DFT results

- monoclinic Hf2Se6Ti in C2/m: HSE06 theoretical Eg (direct) 0.67 eV, theoretical electronic band gap Eg with SOC included 0.40 eV, theoretical spin-orbit-corrected direct band-gap energy 0.47 eV